Calculated properties

Crystal  Space group  System  Functional  E$_{vac}$ − E$_{VBM}$ [eV]
rhombohedral Pb$_{4}$S$_{2}$SeTe(11$\bar{2}$0)  R3m, No. 160  film 11.0 angstroms in thickness  PBE  4.65